CrOBr (Pmmn) was studied in r²SCAN+U+rVV10, where its maximum spin polarization of the current over all directions equals 0.0 %, its maximum altermagnetic splitting ΔE$_{max}$ equals 0.00 eV and its avg. altermagnetic splitting ΔE$_{avg}$ equals 0.000 eV.
Within HSE06, KAcS$_2$ (P6$_3$/mmc, hexagonal) is found to have a computed E$_g$ (direct) of 3.90 eV, a computed E$_g$^SOC of 3.71 eV, a ρ of 4.36 g/cm³ and an E$_{compound}$ − E$_{competing}$ phases of 11 meV atom⁻¹.
Within r2SCAN, the (111) face of YCd$_3$ (Fm$\bar{3}$m, cubic) is found to have a surface energy σ of 1.0 J/m2.
Within PBE, Ni$_3$ZnAl$_2$ (P$\bar{3}$m1, trigonal) is found to have a total magnetic moment per atom of 0.0 Bohr magnetons per atom.